DFT results

compound	case	theory	remark	result
slab of Si(100)-(2×1) with each dimer atom capped by one H and HCl subsequently added at an areal density of 0.8 nm⁻²	recoil ejection of H from the surface, kick along the outward normal to the H atom, which has 1 H-Si bond to the surface and lies 0.49 Å below the highest atom, 1.18 nm² cell at 0 K	HSE06 on r2SCAN geometries	the same calculation in r2SCAN missed its lab check on differences between elements' cohesive energies	energy cost of removing a neutral hydrogen atom with all atomic positions fixed 3.49 eV
α-cristobalite SiO2(101) with 4.9 OCH3 per nm²	recoil ejection of O(CH3) from the surface, kick along the outward normal to the group O(CH3) as a whole, which has 1 O-Si bond to the surface and whose O lies 1.83 Å below the highest atom, 1.63 nm² cell at 0 K	r²SCAN	not checked against measurements	E_removal (neutral O(CH3) to infinite separation, unrelaxed) 5.42 eV